{"compound": "Zr5InPb3", "space_group": "P6_3/mcm, No. 193", "method": "r2SCAN meta-GGA", "dν/dP of the highest-wavenumber mode [cm-1/GPa]": 3.4, "Grüneisen constant of the highest-frequency vibration": 1.51, "smallest Gruneisen parameter of phonon modes at 50 cm-1 and above": 0.9, "bulk modulus (K) [GPa]": 104}